Calculated properties

Calculations on ZrWO4 [I41/amd] with GGA-PBEsol yield a mean atomic volume of 10.3 Å^3/atom. Calculations on ordered Sn2.5Si0.5C [Pm] with PET-OMat-S (machine-learned potential) yield a mean atomic volume of 25.0 Å^3/atom. With GGA-PBEsol, we obtain for La3ScAl4O12 [Im-3m] a mean atomic volume of 10.4 Å^3/atom. Calculations on ordered K0.6Na0.4I [Immm] with GGA-PBEsol yield a mean atomic volume of 38.9 Å^3/atom. With GGA-PBEsol, we obtain for TiAgIn [C2/m] a mean atomic volume of 18.0 Å^3/atom. Calculations on Co2Ni3Ru [P4/mmm] with SevenNet-0 (machine-learned potential) yield a mean atomic volume of 11.5 Å^3/atom. Calculations on In2BiTe [Cmcm] with PET-OMat-S (machine-learned potential) yield a mean atomic volume of 34.4 Å^3/atom. With GGA-PBEsol, we obtain for MgScIr2Ga2 [P-3m1] a mean atomic volume of 15.4 Å^3/atom.